GaNi5Se2, neutral Se(Ga) defect in a sheet, 32-atom simulation cell; r²SCAN+rVV10; workfunction 4.74 eV
CuClI (No. 2), (100) slab, 12.0-Å-thick slab; HSEsol; workfunction 6.67 eV
InCuAgSc (No. 216), (110) slab, 13.8-Å-thick slab; r²SCAN+D3(BJ); workfunction 4.14 eV
Sr2Sn2Bi, (110) film, about 9 Å thick (on the ordered crystal's own axes), with Ge for the outermost Sn; PBEsol; workfunction 2.99 eV